{"compound": "Cu/Mo(100) (single adatom)", "method": "DFT (PBEsol)", "shortest distance to an Mo atom at the most stable adsorption site [Å]": 2.59, "height above the topmost atom of the clean surface at the most stable adsorption site [Å]": 1.18, "Bader charge at the most stable site [e]": -0.48, "magnitude of the adatom's Hirshfeld magnetic moment (spin only) at the lowest-energy site [μ_B]": 0.00}